According to HSE06, a pair made of niobium at the hafnium position and silicon at the hafnium position in baddeleyite-type hafnium(IV) oxide (charge -2, spin 1/2, about C1 symmetry, nucleus: O with 1 Si at 1.68 Å and 2 Hf at 2.11 to 2.19 Å, 4.43 Å from the atom with the most spin) (remark: may be spin-contaminated) has an a_iso(¹⁷O) of 63.4 MHz, a uniaxial hyperfine constant b of the oxygen-17 nucleus (A∥ = a + 2b) of 8.69 MHz, a ¹⁷O quadrupolar coupling constant CQ of -3.29 MHz, an electric field gradient asymmetry parameter of 0.59, a local spin population from Voronoi analysis of -0.052 electrons and a site-projected net spin of s character (PAW sphere) of -0.007 electrons.

At the r2SCAN on HSE06 geometries level, a pair made of nitrogen at the oxygen position and an aluminum vacancy defect in θ-aluminum(III) oxide (charge +3, spin 1/2, on the Al site with 4 O at a mean 1.77 Å and the O site with 3 Al at a mean 1.83 Å, about Cs symmetry, nucleus: O with 1 N at 1.32 Å and 1 Al at 1.89 Å, 1.32 Å from the atom with the most spin, mean of 2 alike) (remark: in a test radical the isotropic part was over 25% off the all-electron value) shows an a_iso(¹⁷O) of -33.5 MHz and a uniaxial hyperfine constant b of the oxygen-17 nucleus (A∥ = a + 2b) of -32.3 MHz.

According to DD-PBE0 on HSE06 geometries, F on O's site next to Ge on Zr's site in monoclinic ZrO2 (space group P21/c) (charge 0, spin 1/2, on the O site with 3 Zr at a mean 2.09 Å, about C1 symmetry, nucleus: O with 1 Ge at 1.89 Å and 3 Zr at 2.18 to 2.32 Å, 1.89 Å from the atom with the most spin) (remark: this charge is never the stable one) has an a_iso(¹⁷O) of -31.1 MHz, a uniaxial hyperfine constant b of the oxygen-17 nucleus (A∥ = a + 2b) of -7.51 MHz, a ¹⁷O quadrupolar coupling constant CQ of -3.69 MHz and a local spin population from Voronoi analysis of 0.047 electrons.